DFT results

KFeCl4 [P21/c], S substituting for Cl (site 2 of 4), 1 in 16
functional: MACE-MPA-0 (machine-learned potential)
substitution energy: 2.23 eV

Hg$_3$STe$_2$ [#156], $\mathrm{Vac_{Te}}^{0}$ (site 1 of 2), 24-atom supercell, referenced to the pure elements
functional: MACE-MPA-0 (machine-learned potential)
formation energy: 1.44 eV

CdAu(11-20) [#166], thickness t = 10.5 Å
functional: optB88-vdW
density of states within about 0.2 eV of the Fermi level: 0.409 states/eV per atom

ordered Hf$_{0.5}$Zr$_{0.5}$Se$_2$ [#12], 2D slab, 2 layers thick
functional: rSCAN
ionization energy: 5.84 eV

2H-molybdenum(IV) sulfide, $\mathrm{Mo_{i}}^{0}$, 24-atom host supercell, S-rich regime
functional: PBE+D3(BJ)
formation energy: 5.11 eV

NiCoWMn [#69]
functional: PW91
remark: doubtful: it includes the strain energy of another functional's geometry
energy of mixing from Mn2CoNi and W2CoNi in the Pmmm structure: -40.69 meV/atom

2H-NbLiS$_2$(11-20), thickness t = 5.0 Å
functional: CHGNet 0.3.0 (machine-learned potential)
surface energy: 0.81 J/m²

SrCuFeO3 (010) surface [No. 38], 5.9-Å-thick slab
functional: DFT (PBEsol)
computed band gap: 0.00 eV

ordered PbTe$_{0.5}$Se$_{0.5}$ [#123]
functional: GFN1-xTB (tight binding)
shear modulus (Hill average): 47.65 GPa
Young's modulus (Hill average): 122.8 GPa
energy of mixing from PbSe and PbTe in the Fm-3m structure: 39.53 meV/atom
Poisson's ratio (Hill average): 0.288

BAlAsSb [R3m], (11-20) surface, 5.8 Å film
functional: HSEsol
ionization energy: 4.52 eV

Pd$_2$SrGe$_2$ [#139], $\mathrm{Y_{Sr}}$, 1 out of 5
functional: DFT (r2SCAN)
density of states within about 0.4 eV of the Fermi level: 0.517 states/eV per atom

Mo$_2$Fe(11-20) [#164], thickness t = 6.5 Å
functional: DFT (PBEsol)
surface energy: 2.89 J/m²

ordered AlP$_{0.75}$As$_{0.25}$(11-20) [#160], thickness t = 9.8 Å
functional: hybrid DFT (HSE06)
computed band gap: 1.56 eV

WSSe [P-3m1], neutral Se-on-S antisite, 24-atom cell, from the pure elements
functional: DFT (PBEsol)
remark: doubtful: it includes the strain energy of another functional's geometry
formation energy: 0.46 eV

beta-diplatinum silicide(10-10), thickness t = 16.9 Å
functional: DFT (LDA)
computed band gap: 0.00 eV

ordered AlP$_{0.25}$As$_{0.5}$Sb$_{0.25}$ [#25], $\mathrm{Si_{P}}$, 1 out of 4
functional: DFT (PBE)
computed widest gap near the Fermi level: 0.844 eV
computed gap between filled and empty levels: 0.000 eV

CrMoS$_2$Se$_2$ [#156], $\mathrm{I_{Se}}$ (next to 3 Mo), dopant: I, 25%
functional: DFT (PBE)
remark: doubtful
net spin moment of the cell: 0.225 μB
largest spin moment on one atom: 0.118 μB

NiPd$_2$PtSi$_4$ [#6]
functional: DFT (PBEsol)
lattice constant a: 5.454 Å
lattice constant b: 3.473 Å
lattice constant c: 5.906 Å
β of the conventional cell: 90.25 °

Al$_2$GaSb$_2$As(100) [#44], thickness t = 6.4 Å
functional: r2SCAN+D3(BJ)
electron affinity: 4.80 eV

CrPAs(100) [#12], thickness t = 3.6 Å
functional: DFT (PBEsol)
remark: doubtful
surface energy: 1.42 J/m²

antimony(III) sulfide, 2D slab
functional: PBE+D3(BJ)
ionization energy: 5.49 eV

cuprite (dicopper oxide)
functional: DFT (PBEsol)
formation energy: -0.35 eV per atom
observed: formation enthalpy -168.6 kJ/mol (cubic)

ordered Ta$_{0.5}$Nb$_{0.5}$N [#187]
functional: PET-OMAD-S (machine-learned potential)
volume: 10.4 Å³ per atom

platinum [#225], $\mathrm{H_{i}}^{0}$, 27-atom supercell
functional: DFT (PBEsol)
density of states within about 0.4 eV of the Fermi level: 1.397 states/eV per atom

Ge$_2$Sc$_2$S$_5$ [#164]
functional: hybrid DFT (HSE06)
computed smallest direct gap: 1.360 eV

4H-ZnS [P63mc], neutral Zn vacancy (site 2 of 2), 32-atom cell
functional: DFT (r2SCAN)
remark: doubtful: the moment doesn't fit the electron count, so bands are partly filled on this k-mesh
net spin moment of the cell: 1.642 μB
largest spin moment on one atom: 0.249 μB

ordered In$_{0.5}$GaAl$_{0.5}$O$_3$ [#146], $\mathrm{Al_{Ga}}^{0}$ (site 1 of 2), 40-atom supercell, referenced to the pure elements
functional: DFT (PBEsol)
formation energy: -2.80 eV

PbSiGe2 [R3m]
functional: DFT (PBE)
lattice constant a: 4.231 Å
lattice constant c: 21.12 Å

osmium [#194], $\mathrm{H_{i}}^{0}$, (0001)-oriented, in-plane biaxial strain of +1.5%, supercell size 36 atoms
functional: DFT (PBEsol)
largest shift of a host atom: 0.039 Å

TaTiTe$_4$ [#164], $\mathrm{Vac_{Te}}^{0}$ (next to 3 Ta), 24-atom supercell, referenced to the pure elements
functional: vdW-DF-C09
remark: doubtful: it includes the strain energy of another functional's geometry
formation energy: 2.72 eV

ordered Ba$_{0.5}$Ca$_{0.5}$TiO$_3$ [#25], $\mathrm{Pb_{Ca}}$, 1 out of 4
functional: PET-OMAD-S (machine-learned potential)
substitution energy: 4.13 eV

ordered Ta$_{0.5}$Nb$_{0.5}$S$_2$, 2D slab
functional: DFT (LDA)
remark: doubtful: it includes the strain energy of another functional's geometry
energy of mixing from TaS2 and NbS2 as such sheets: -1.797 meV/atom